Calculated properties

Q: What does GGA-PBEsol give for ordered ScTe0.5S0.5 (P6_3/mmc, no. 194)?
A: The N(E) within ~0.2 eV of EF is 0.316 states/eV per atom, the shear modulus (VRH average) is 53.79 GPa, the Hill Young's modulus EH is 134.6 GPa, the elastic stiffness coefficient c11 is 139.3 GPa, the elastic stiffness coefficient c12 is 57.26 GPa and the elastic stiffness coefficient c13 is 65.87 GPa.

Q: What does r2SCAN+D4 give for Ga4AlAs5 (I-4) (remark: doubtful)?
A: The mean electronic dielectric constant ε∞ is 10.74 and the mean long-wavelength refractive index is 3.277.

Task: estimate the HSE06 hybrid DFT result for Ir4P4Te3S (R3, no. 146) (-1.5% isotropic strain within the (0001) plane).
Answer: a-axis lattice constant 8.242 Å, c-axis length 10.51 Å, mass per unit volume 10.53 g/cm³, average nearest-neighbor distance ⟨dNN⟩ 2.371 Å, distance from iridium to the closest atom in its first coordination shell 2.345 Å and longest Ir bond length in the first coordination shell 2.593 Å

Q: What does MACE-MPA-0+D3(BJ) (machine-learned potential) give for SiN2 (Pa-3, no. 205) (uniaxial strain ∥ [110]: +1.5%)?
A: The energy difference ΔE with respect to the unstrained lattice is 2.808 meV atom⁻¹ and the uniaxial tensile stress (negative in compression) is 8.032 GPa.

Task: estimate the HSE06 hybrid DFT result for Sc4Al3N7 (R3m, no. 160).
Answer: calculated band gap Eg 1.37 eV

Q: What does DFT-LDA give for ZrNb3C4 (Pm-3m, no. 221)?
A: The cell volume per atom is 11.2 A^3/atom.

Q: What does M06-HF give for Pb4Cd2S3Se3 (C2/m, no. 12) (+2.25% strain along the [010] axis, no transverse cell relaxation)?
A: The calculated lowest direct band-gap energy E_dir is 5.873 eV.

Task: estimate the r2SCAN meta-GGA result for CsCl-type VRu (+1% isotropic strain within the (110) plane).
Answer: mass per unit volume 9.387 g/cm³, average nearest-neighbor distance ⟨dNN⟩ 2.577 Å, distance from vanadium to the closest atom in its first coordination shell 2.577 Å, longest V bond length in the first coordination shell 2.612 Å and strain perpendicular to the (110) plane -1.009 %

Q: What does GGA-PBEsol give for ZrSi2C3 (Imm2, no. 44) (-1.2% isotropic strain within the (100) plane)?
A: The lowest zone-centre optic mode frequency (negative when imaginary) is 170.0 1/cm.

Q: What does r2SCAN meta-GGA give for ordered Rb0.6Li0.4I (Imm2, no. 44) (keeping the Cs3Li2I5 lattice)?
A: The average nearest-neighbor distance ⟨dNN⟩ is 3.244 Å and the average of the 8 shortest interatomic distances from the Rb site is 3.987 Å.

Task: estimate the GGA-PBEsol result for VMo7 (P4/mmm, no. 123).
Answer: K0 271 GPa

Q: What does HSE06 hybrid DFT give for rhombohedral LaAlO3 (R-3c, no. 167)?
A: The calculated band gap Eg is 5.46 eV.
Experiment gives LaAlO3 (R-3c) a band gap of 5.6 eV (perovskite).